Simulation summary

According to PBEsol, a monoclinic PdPt4(100) slab [C2/m] (8.0 Å film) has a work function of 5.62 eV. According to PBEsol, B substituting for Ge in a sheet of GeBiSbTe4 (1 in 4) (remark: doubtful) has a work function of 4.46 eV. Measurements on the (001) surface of Cu (Fm-3m) find a work function of 4.59 eV (fcc, single crystal, (001) face). According to r2SCAN+rVV10, a cubic Cu(001) slab [Fm-3m] (19.6 Å film) has a work function of 4.63 eV. At the r2SCAN level, an orthorhombic WCoP(010) slab [Pnma] (5.6 Å film) shows a work function of 4.89 eV. At the r2SCAN level, a (100) film of Ta4NbC5 (about 9 Å thick ({211} on the underlying cubic axes)) shows a work function of 4.17 eV. According to r2SCAN+rVV10, a sheet of TaMoSe4 [Pmmn] (2 layers) has a work function of 5.65 eV. According to PBEsol, a hexagonal Nb2CN(11-20) slab [P-6m2] (4.5 Å film) has a work function of 3.98 eV. According to PBEsol, a cubic PtYSb(110) slab [F-43m] (6.9 Å film) (remark: doubtful) has a work function of 3.77 eV.